Simulation summary

Task: estimate the transition-state theory on optB88-vdW//r2SCAN+rVV10 result for the reaction [C2H3O2]* + MoF6 → F* + [C2H3O2]MoF5 at a full inhibitor layer of acetic acid (bound by AcOH + OH* → C2H3O2* + H2O; 3.4 per nm²), less one molecule per cell, on amorphous SiO2 with 4.1×10¹⁴ OH/cm² (1.45 nm² supercell, gas pressure 10 Pa) (remark: not checked against measurements; from a constrained structure, not a true saddle; one patch of a glass that a learned potential made; the slab has a lower form; with estimated vibrations).
Answer: log10 of the net rate per site in s⁻¹, ignoring competing reactions (250 °C) -5.0, log10 of the net rate per site in s⁻¹, ignoring competing reactions (400 °C) -3.9 and log10 of the net rate per site in s⁻¹, ignoring competing reactions (550 °C) -3.1